At the DFT (r2SCAN) level, V_Pt[0] (site 3 of 3) in Pt₃Sr (space group R3̄m) (Pt-rich limit, 36-atom supercell) shows a defect formation energy of 1.92 eV.
At the DFT (PBEsol) level, Ru₆Sc₅Ti (space group Cmmm) shows an average DOS within approximately ±0.4 eV of the Fermi level of 0.822 states/eV per atom.
According to BEEF-vdW, AcN₄VZn₂ (100) (space group I4̄2m) (8.0 Å thick) has a conduction band minimum below the vacuum level of 4.72 eV.
According to r2SCAN+SOC, PPdSc (101̄0) (space group P6̄2m) (11.3 Å thick) (remark: doubtful: it includes the strain energy of another functional's geometry) has a surface energy per unit area of 1.78 J m⁻².
At the BEEF-vdW level, Zn_C[0] in C₂SV₄Zn (space group P6̄m2) (supercell size: 32 atoms) shows an average DOS within approximately ±0.4 eV of the Fermi level of 0.679 states/eV per atom.
At the vdW-DF2 level, V_Si[0] (site 1 of 6) in Ge₇Si₆Sn₃ (space group R3m) (supercell size: 48 atoms) shows a calculated HOMO-LUMO gap of 0.000 eV.
At the hybrid DFT (HSE06) level, Co₃Hf₄Ir₄NiZr₄ (space group P4̄3m) (remark: not the ground state) shows a heat of formation of -0.82 eV/atom.
According to DFT (PBEsol), Al₂Co₃Mo (space group P4/mmm) has an average DOS within approximately ±0.2 eV of the Fermi level of 0.491 states/eV per atom.